DFT results

We ran r2SCAN+D3(BJ) on GaAlN2 [Pmn2_1] (-1.5% biaxial strain in the (001) plane) and found that its theoretical minimum direct band gap is 3.504 eV.